Computed values

We ran DFT-HSE06 on Na<sub>2</sub>PdO<sub>3</sub> (C2/m, monoclinic) and found that its calculated direct band gap is 2.97 eV and its calculated band gap with SOC is 2.75 eV.

When Mg4HgS5 (R3m) is calculated with DFT-HSE06, the calculated direct band gap is 2.28 eV, the calculated band gap with SOC is 2.28 eV and the calculated direct gap E<sub>g</sub>,dir with spin-orbit coupling included is 2.28 eV.

When RbTiPo2 (C2/c) is calculated with DFT-HSE06, the calculated direct band gap is 1.68 eV and the calculated band gap with SOC is 1.61 eV.

We ran DFT-HSE06 on Cu<sub>3</sub>(SeO<sub>3</sub>)<sub>2</sub>F<sub>2</sub> (C2/m, monoclinic) and found that its calculated direct band gap is 3.73 eV.

When C<sub>4</sub>H<sub>16</sub>I<sub>4</sub>N<sub>2</sub>O<sub>2</sub>Pb (P2<sub>1</sub>/c, monoclinic) is calculated with DFT-HSE06, the calculated direct band gap is 2.57 eV, the calculated band gap with SOC is 1.64 eV and the calculated direct gap E<sub>g</sub>,dir with spin-orbit coupling included is 1.64 eV.

When C8H14N4NiO8 (C2/c) is calculated with DFT-HSE06, the calculated direct band gap is 4.73 eV.

When BaGdNiFeO<sub>5</sub> (P4mm, tetragonal) is calculated with r2SCAN+U, the calculated direct band gap is 1.75 eV.

We ran DFT-HSE06 on ordered Rb0.5Li1.5NpS3 (C2/m) and found that its calculated direct band gap is 2.17 eV.

We ran DFT-HSE06 on CsLiPuS<sub>3</sub> (P2<sub>1</sub>/m, monoclinic) and found that its calculated direct band gap is 1.80 eV.

We ran GW (G0W0@r2SCAN) on Lu<sub>2</sub>Ge<sub>2</sub>O<sub>7</sub> (C2/m, monoclinic) and found that its calculated direct band gap is 6.66 eV, its renormalisation factor Z at the valence-band maximum is 0.79, its CBM quasiparticle weight Z is 0.85, its calculated band gap with SOC is 6.52 eV and its calculated direct gap E<sub>g</sub>,dir with spin-orbit coupling included is 6.55 eV.

When Li<sub>2</sub>USnTe<sub>4</sub> (P2/m, monoclinic) is calculated with DFT-HSE06, the calculated direct band gap is 0.82 eV.

We ran DFT-HSE06 on RbLuCdSe3 (rubidium lutetium cadmium selenide) (Cmcm) and found that its calculated direct band gap is 3.01 eV, its calculated band gap with SOC is 2.88 eV and its calculated direct gap E<sub>g</sub>,dir with spin-orbit coupling included is 2.88 eV.

When Ba2Ni3Fe8Sb2O22 (C2/m) is calculated with DFT-HSE06, the calculated direct band gap is 2.04 eV and the calculated band gap with SOC is 1.49 eV.

We ran DFT-HSE06 on NdTbH<sub>2</sub>I<sub>4</sub> (P-6m2, hexagonal) (remark: 4f levels left out) and found that its calculated direct band gap is 3.80 eV, its calculated band gap with SOC is 3.41 eV and its calculated direct gap E<sub>g</sub>,dir with spin-orbit coupling included is 3.68 eV.

We ran DFT-HSE06 on TlEuPS<sub>4</sub> (Pnma, orthorhombic) and found that its calculated direct band gap is 1.61 eV.

We ran DFT-HSE06 on RbMgVBr<sub>6</sub> (C2, monoclinic) and found that its calculated direct band gap is 2.67 eV.